First-principles data

We ran DFT (PBE) on a (100)-oriented NaLaTi2O6 surface (I-42m) (slab thickness = 8.2 Å) and found that its valence band maximum below the vacuum level is 6.21 eV.
When a (001)-oriented rutile SnO2 surface (slab thickness = 4.8 Å) is calculated with revPBE+D3(BJ), the valence band maximum below the vacuum level is 6.28 eV. In the lab, SnO2 (P42/mnm) shows an ionisation energy of 8.6 eV.
When the (010) surface of Sb4Te3Se3 (Cm) (6.2 Å film) is calculated with DFT-LDA, the valence band maximum below the vacuum level is 4.77 eV.
We ran PBE+D3(BJ) on a (11-20) film of MgSnAs2 (≈9-Å-thick layer with the outermost As substituted by Bi, indices in the ordered crystal's lattice basis) and found that its valence band maximum below the vacuum level is 4.70 eV.
When a (11-20)-oriented AlBN2 surface (R3m) (slab thickness = 4.3 Å) is calculated with DFT (PBE), the valence band maximum below the vacuum level is 4.79 eV.
We ran r2SCAN meta-GGA on a (010)-oriented CdSb surface (Pbca) (slab thickness = 12.2 Å) and found that its valence band maximum below the vacuum level is 4.57 eV.
We ran DFT (PBEsol) on a (110)-oriented tetragonal SiS2 surface (I-42d) (slab thickness = 6.0 Å) and found that its valence band maximum below the vacuum level is 6.74 eV.
When the (010) surface of Ga2AlP3 (Imm2) (5.8 Å film) is calculated with DFT (PBE), the valence band maximum below the vacuum level is 5.58 eV.
We ran HSE06@PBE on the (11-20) surface of Cd2SSe (P3m1) (4.3 Å film) and found that its valence band maximum below the vacuum level is 6.67 eV.
When a (100)-oriented HfTiO4 surface (C2/m) (slab thickness = 12.2 Å) is calculated with DFT (PBE), the valence band maximum below the vacuum level is 5.72 eV.
When a (11-20)-oriented Ga2PAs surface (P3m1) (slab thickness = 3.9 Å) is calculated with DFT-LDA, the valence band maximum below the vacuum level is 5.72 eV.
When a (10-11)-oriented GeBi2Se2Te2 surface (R-3m) (slab thickness = 3.6 Å) is calculated with optB88-vdW, the valence band maximum below the vacuum level is 4.67 eV.
When a sheet of AuI (P42/ncm) (3L) is calculated with PBE+D3(BJ), the valence band maximum below the vacuum level is 4.83 eV.
When a sheet of Al2SeS is calculated with DFT (PBEsol) (remark: doubtful), the valence band maximum below the vacuum level is 6.09 eV.
When a (100)-oriented MgCdZn3Se5 surface (Imm2) (slab thickness = 4.1 Å) is calculated with HSEsol, the valence band maximum below the vacuum level is 6.40 eV.
We ran vdW-DF-C09 on a sheet of Hf2ZrSe6 (C2/m) (1-layer) and found that its valence band maximum below the vacuum level is 5.64 eV.
When a (100)-oriented GaPO4 surface (I-4) (slab thickness = 9.9 Å) is calculated with DFT (PBE), the valence band maximum below the vacuum level is 8.48 eV.
We ran DFT (PBE) on a (010)-oriented CsRbLu2Se4 surface (C2/m) (slab thickness = 6.3 Å) and found that its valence band maximum below the vacuum level is 3.91 eV.
We ran PBEsol+D3 on a (0001)-oriented phenacite-type Ge3N4 surface (slab thickness = 6.2 Å) and found that its valence band maximum below the vacuum level is 6.13 eV.
We ran HSE06 hybrid DFT on a (0001)-oriented hexagonal CrSi2 surface (slab thickness = 12.6 Å) (remark: doubtful) and found that its valence band maximum below the vacuum level is 4.24 eV.
We ran DFT-LDA on a (010)-oriented Al4PAs3 surface (Cm) (slab thickness = 7.9 Å) and found that its valence band maximum below the vacuum level is 5.77 eV.
We ran DFT (PBE) on the (10-10) surface of wurtzite GaN (P63mc) (11.2 Å film) and found that its valence band maximum below the vacuum level is 5.66 eV. In the lab, GaN (P63mc) shows an ionisation energy of 7.5 eV (p-type; sum of electron affinity and band gap).
When a (11-20)-oriented InBP2 surface (R3m) (slab thickness = 5.4 Å) is calculated with DFT-LDA, the valence band maximum below the vacuum level is 4.50 eV.
We ran DFT-LDA on a (11-20)-oriented SiGe surface (P-3m1) (d_slab = 11.9 Å, hydrogen termination) and found that its valence band maximum below the vacuum level is 4.59 eV.